Calculated properties

tetragonal Ba4 Co1 O11 Ti3 (I4mm); r²SCAN; net moment: 0.00 μB/atom
LuZn2 (Fd-3m); r²SCAN; net moment: 0.00 μB/atom
Lu4Ru7Ge6 (Im-3m); GGA-PBE; net moment: 0.00 μB/atom
cubic perovskite SrNbO3 (Pm-3m); r²SCAN; net moment: 0.00 μB/atom
Ba2AuCl2F3 (Cmme); r²SCAN; net moment: 0.00 μB/atom
monoclinic Cl3 S1 Ta1 (C2/m); r2SCAN+rVV10; net moment: 0.00 μB/atom
orthorhombic Ir1 Sm1 Sr1 (Cmcm); r²SCAN (remark: 4f moments left out); net moment: 0.00 μB/atom
cubic Ba2 H6 Ru1 (Fm-3m); r²SCAN; net moment: 0.00 μB/atom
tetragonal Li1 Mn1 S4 Sn1 (P4_122); r²SCAN; net moment: 0.00 μB/atom
monoclinic C2H6SBr4 (P2_1/m); r2SCAN+D4; net moment: 0.00 μB/atom
tetragonal Lu2W3O12 (lutetium tungstate) (P-4); GGA-PBE; net moment: 0.00 μB/atom
monoclinic Cd2 Cr3 Rh1 Se8 (C2/c); r²SCAN; net moment: 0.64 μB/atom